Simulation summary

Formula	Symmetry	Case	Method	Remark	Result
Mg₃Sr₃As₄P₂	P-62m, no. 189	-	r²SCAN	doubtful	density of states N(E) averaged over approximately EF ± 0.4 eV 0.153 states/eV per atom
FeIn2	Fmmm	-	HSE06	not the ground state	density of states N(E) averaged over approximately EF ± 0.4 eV 0.324 states/eV per atom; largest on-site spin moment 2.969 Bohr magnetons
SnZr3STe7	P3m1	-3.6% biaxial strain in the (0001) plane, other dimensions held	M06-SX	-	density of states N(E) averaged over approximately EF ± 0.4 eV 0.195 states/eV per atom
Fe₄AsP	Imma, no. 74	-	HSE06	not the ground state; doubtful: the cell isn't fully relaxed	density of states N(E) averaged over approximately EF ± 0.4 eV 0.349 states/eV per atom; spin polarization ratio near the Fermi energy -28.89 %; largest on-site spin moment 3.424 Bohr magnetons
cobalt germanide Co₅Ge	P2/m, no. 10	-	r2SCAN+rVV10	-	density of states N(E) averaged over approximately EF ± 0.4 eV 0.733 states/eV per atom; spin polarization ratio near the Fermi energy -54.61 %; largest on-site spin moment 1.788 Bohr magnetons
Pt-Sn-Pb compound Pt₆SnPb₅	R32, no. 155	-2.25% (0001) biaxial strain	AM05	-	density of states N(E) averaged over approximately EF ± 0.4 eV 0.461 states/eV per atom
C14 Be2Mo	P63/mmc	-	r²SCAN	-	density of states N(E) averaged over approximately EF ± 0.4 eV 0.274 states/eV per atom
Mg-Ru-In compound Mg₂RuIn₃	R-3m, no. 166	-	HISS	-	density of states N(E) averaged over approximately EF ± 0.4 eV 0.312 states/eV per atom; VRH shear modulus G 37.45 GPa; E_VRH 97.61 GPa; elastic stiffness c11 109.8 GPa; elastic stiffness c12 59.31 GPa; elastic stiffness c13 59.85 GPa
Pd-Ni-Zn-Cd compound Pd₂Ni₄ZnCd₅	I4/mmm, no. 139	-	HSE06	-	density of states N(E) averaged over approximately EF ± 0.4 eV 0.279 states/eV per atom
La2YFe3Si6	C2/m	+3.38% shear strain between [100] and [010]	LDA	-	density of states N(E) averaged over approximately EF ± 0.4 eV 0.750 states/eV per atom
Ba-Ir-Cu compound BaIr₂Cu	Cm, no. 8	-	LDA	-	density of states N(E) averaged over approximately EF ± 0.4 eV 0.849 states/eV per atom
CMo2	P-3m1	-	vdW-DF-cx	-	density of states N(E) averaged over approximately EF ± 0.4 eV 0.516 states/eV per atom
yttrium titanium boride YTiB₄	Pmmm, no. 47	SL with (m, n) = (1, 1)	HSEsol	-	density of states N(E) averaged over approximately EF ± 0.4 eV 0.183 states/eV per atom
CdSn₂Te₂Se	C2, no. 5	-	LDA	-	density of states N(E) averaged over approximately EF ± 0.4 eV 0.211 states/eV per atom
HfAu2CuZn2	C2/m	-	r²SCAN	-	density of states N(E) averaged over approximately EF ± 0.4 eV 0.446 states/eV per atom; maximum phonon frequency at Γ (simulation cell) 200.6 cm-1
Al₃GaN₂AsP	Cm, no. 8	-	r²SCAN	-	density of states N(E) averaged over approximately EF ± 0.4 eV 0.129 states/eV per atom; maximum phonon frequency at Γ (simulation cell) 540.8 cm-1; alloy formation enthalpy from the Cmm2 parent compounds Al₃GaN₂As₂ and Al₃GaN₂P₂ 4.155 meV/atom
Ta-Ir-Al compound Ta₂IrAl₃	P6₃/mmc, no. 194	-	mBEEF	-	density of states N(E) averaged over approximately EF ± 0.4 eV 0.483 states/eV per atom
La-Nb-Ru compound LaNb₂Ru₃	P4/mmm, no. 123	-	PBEsol	-	density of states N(E) averaged over approximately EF ± 0.4 eV 0.691 states/eV per atom
Zr-Nb-Pd-Zn compound ZrNb₂Pd₃Zn₆	Imm2, no. 44	-	TM	-	density of states N(E) averaged over approximately EF ± 0.4 eV 0.393 states/eV per atom
Pt-Au-Zn-Hg compound Pt₃Au₆ZnHg₂	Cmm2, no. 35	-1% (100) biaxial strain	r²SCAN	-	density of states N(E) averaged over approximately EF ± 0.4 eV 0.294 states/eV per atom; mean in-plane normal stress in the tension-positive convention -1.066 GPa
lanthanum cobalt nickel selenide La₂CoNiSe₆	R-3, no. 148	-	LDA	-	density of states N(E) averaged over approximately EF ± 0.4 eV 0.626 states/eV per atom
Ta₄SiC	P2/m, no. 10	-	PBEsol	-	density of states N(E) averaged over approximately EF ± 0.4 eV 0.448 states/eV per atom; maximum phonon frequency at Γ (simulation cell) 614.4 cm-1; alloy formation enthalpy from the P-3m1 parent compounds Ta₂C and Ta₂Si 186.1 meV/atom
titanium niobium nitride TiNb₂N₃	P6₃/mmc, no. 194	-	HISS	-	density of states N(E) averaged over approximately EF ± 0.4 eV 0.262 states/eV per atom
Ta2CSeTe	Cm	-	r2SCAN+D3(BJ)	-	density of states N(E) averaged over approximately EF ± 0.4 eV 0.185 states/eV per atom
LaAg3Al2	P6/mmm	-	rSCAN	-	density of states N(E) averaged over approximately EF ± 0.4 eV 0.523 states/eV per atom
Hf₄Ta₄Se₃S	I4mm, no. 107	-	rVV10	-	density of states N(E) averaged over approximately EF ± 0.4 eV 0.568 states/eV per atom; VRH shear modulus G 49.01 GPa; E_VRH 120.7 GPa; elastic stiffness c11 267.8 GPa; elastic stiffness c12 39.50 GPa; elastic stiffness c13 37.54 GPa
silver indium telluride AgInTe₂	C2/m, no. 12	-	BEEF-vdW	-	density of states N(E) averaged over approximately EF ± 0.4 eV 0.528 states/eV per atom
Ba-Zn-Cd-Sn compound Ba₄ZnCd₃Sn₄	Imm2, no. 44	-	SOGGA	-	density of states N(E) averaged over approximately EF ± 0.4 eV 0.388 states/eV per atom
Hf-Zr-Ta-Cu compound Hf₂Zr₃TaCu₂	I4mm, no. 107	-	r²SCAN	-	density of states N(E) averaged over approximately EF ± 0.4 eV 0.868 states/eV per atom; maximum phonon frequency at Γ (simulation cell) 199.0 cm-1; alloy formation enthalpy from the P4/mmm parent compounds HfZr₂Cu and HfTa₂Cu 21.75 meV/atom
Pr₂Sn₂O₅S₂	I4/mmm, no. 139	same cell size and shape as Pr₂Ti₂O₅S₂	PBEsol+SOC	-	density of states N(E) averaged over approximately EF ± 0.4 eV 1.091 states/eV per atom; largest on-site spin moment 1.793 Bohr magnetons; magnitude of the largest atomic orbital magnetic moment 1.651 Bohr magnetons
Pt-Al-Ga compound Pt₉AlGa₂	P-3m1, no. 164	-	r²SCAN	-	density of states N(E) averaged over approximately EF ± 0.4 eV 0.575 states/eV per atom; maximum phonon frequency at Γ (simulation cell) 227.7 cm-1; alloy formation enthalpy from the Pm-3m parent compounds Pt₃Al and Pt₃Ga 0.364 meV/atom
barium copper silver oxide Ba₃Cu₂AgO₆	C2/m, no. 12	-	PBEsol	-	density of states N(E) averaged over approximately EF ± 0.4 eV 0.293 states/eV per atom; VRH shear modulus G 54.28 GPa; E_VRH 138.9 GPa; maximum phonon frequency at Γ (simulation cell) 474.1 cm-1; alloy formation enthalpy from the P4/mmm parent compounds BaCuO₂ and BaAgO₂ -7.221 meV/atom; isotropic Poisson ratio (VRH) 0.280